Calculated properties

gaseous [InF3]2, name: indium trifluoride dimer
functional: binary-encounter-Bethe (BEB) theory on G0W0 levels//ωB97X-D3(BJ)
remark: not checked against measurements
total electron impact ionisation cross-section at 15 eV: 0.0699 Å²
total electron impact ionisation cross-section at 20 eV: 2.07 Å²
total electron impact ionisation cross-section at 30 eV: 5.96 Å²
total electron impact ionisation cross-section at 50 eV: 10.8 Å²
total electron impact ionisation cross-section at 70 eV: 13.0 Å²
total electron impact ionisation cross-section at 100 eV: 14.1 Å²

gaseous BHF2, name: difluoroborane
functional: binary-encounter-Bethe (BEB) theory on G0W0 levels//ωB97X-D3(BJ)
remark: not checked against measurements
total electron impact ionisation cross-section at 15 eV: 0.0189 Å²
total electron impact ionisation cross-section at 20 eV: 0.478 Å²
total electron impact ionisation cross-section at 30 eV: 1.81 Å²
total electron impact ionisation cross-section at 50 eV: 3.25 Å²
total electron impact ionisation cross-section at 70 eV: 3.85 Å²
total electron impact ionisation cross-section at 100 eV: 4.12 Å²